Computed values

## KBe2BO3F2 (space group R32), rubidium atom occupying a potassium lattice site, 1 in 4
DFT-r2SCAN results
a-axis length: 4.434 Å
c lattice constant: 18.76 Å
average nearest-neighbor distance at the 6-coordinate dopant site: 2.823 Å
lattice volume change on a per-atom basis: 1.978 %

## YAuSi (space group P63/mmc), tin atom occupying a silicon lattice site, 1 in 8
DFT-r2SCAN results
a-axis length: 4.294 Å
c lattice constant: 7.947 Å
average nearest-neighbor distance at the 3-coordinate dopant site: 2.632 Å
lattice volume change on a per-atom basis: 2.103 %

## PtCu2Al (space group I-4m2), silicon atom occupying an aluminum lattice site, 1 in 8
DFT-r2SCAN results
a-axis length: 3.765 Å
c lattice constant: 7.306 Å
average nearest-neighbor distance at the 12-coordinate dopant site: 2.623 Å
lattice volume change on a per-atom basis: -0.357 %

## RbBrF2 (space group R-3m), cesium atom occupying a rubidium lattice site, 25% Cs
DFT-HSE06 results
a-axis length: 4.677 Å
c lattice constant: 18.37 Å
average nearest-neighbor distance at the 6-coordinate dopant site: 3.041 Å
lattice volume change on a per-atom basis: 3.676 %

## Nb2AuC (space group R-3m)
DFT-r2SCAN results
a-axis length: 3.165 Å
c lattice constant: 20.80 Å

## BaAu2AlSn (space group P4/nmm)
DFT-r2SCAN results
a-axis length: 4.787 Å
c lattice constant: 10.71 Å

## Al7P6Sb (space group R3)
DFT-r2SCAN results
a-axis length: 10.42 Å
c lattice constant: 9.653 Å

## Cr3Si-type Nb3Si, antimony atom occupying a silicon lattice site, 1 in 8
DFT-r2SCAN results
a-axis length: 5.124 Å
average nearest-neighbor distance at the 12-coordinate dopant site: 2.937 Å
lattice volume change on a per-atom basis: 1.492 %